Calculated properties

Formula & Method & Length of the reacting Hf–I bond in the first reactant [Å] & First-reactant Mayer bond order for the Hf–I bond that undergoes reaction & Hf partial charge in the first reactant (Hirshfeld scheme) [e] & Reacting H-N bond distance in reactant 2 [Å] & MBO(H–N) for the reacting bond in the second reactant \\
\hline
the gas-phase protolysis Hf(NH2)2I2 + NH3 → Hf(NH2)3I + HI & ωB97X-D3(BJ) & 2.69 & 1.09 & 0.61 & 1.01 & 1.00 \\